First-principles data

crystal	symmetry	method	lowest zone-center optical phonon frequency (negative if imaginary) [cm^-1]
hexagonal Hf$_3$Ti$_3$GeSi$_2$	P$\bar{6}$2m	PET-MAD-S 1.6 (machine-learned potential)	100.8
tetragonal Co$_4$PtNi$_4$	I4/mmm	DFT-PBEsol	145.3
tetragonal La$_2$Ni$_2$Sn	P4/mbm	DFT-PBEsol	35.67
tetragonal Y$_3$Ag$_2$Al	P4/mmm	PET-OMAD-S (machine-learned potential)	70.79
trigonal MgAu$_2$ZnAl	P3m1	PET-OMat-S (machine-learned potential)	61.92
rhombohedral La$_2$NiCuO$_6$	R$\bar{3}$	DFT-PBEsol	66.80
hexagonal ordered Ti$_2$Ga$_{0.5}$Al$_{0.5}$N	P$\bar{6}$m2	PET-OMAD-S (machine-learned potential)	98.24
cubic BaPdIn	P2$_1$3	PET-OMat-S (machine-learned potential)	33.42
HfSbTe	Immm	DFT-PBEsol	80.15
LaCu3P2	C2/m	MACE-MPA-0 (machine-learned potential)	65.23
monoclinic CoCu$_3$	C2/m	MACE-MPA-0 (machine-learned potential)	107.4
monoclinic Au$_3$In$_2$Bi$_2$	C2/m	DFT-PBEsol	14.35
rhombohedral MgHfO$_3$	R$\bar{3}$	SevenNet-l3i5 (machine-learned potential)	118.2
tetragonal TiNb$_2$Ga$_2$	P4/mbm	MACE-MPA-0 (machine-learned potential)	91.31
LaPdNiGe2	P4/nmm	SevenNet-l3i5 (machine-learned potential)	63.98
monoclinic ZrTa$_8$Nb$_2$	C2/m	DFT-PBEsol	66.88
AgBS2	C2/c	DFT-PBEsol	48.22
trigonal HfTi$_2$SiC$_4$	P3m1	PET-MAD-S 1.6 (machine-learned potential)	85.04
monoclinic CoCu$_3$Sn$_6$	P2$_1$/c	PET-OMat-S (machine-learned potential)	16.56
tetragonal Ra$_2$GeO$_4$	I4/mmm	PET-MAD-S 1.6 (machine-learned potential)	79.35
tetragonal Ta$_3$In	P4/mmm	SG4	112.2
tetragonal Ti$_5$CrRh$_4$	P4/mmm	DFT-PBEsol	42.08
orthorhombic Fe$_4$Ni$_5$	Immm	MACE-MPA-0 (machine-learned potential)	-65.03
monoclinic Hg$_3$S$_2$Se	Cc	DFT-PBEsol	22.89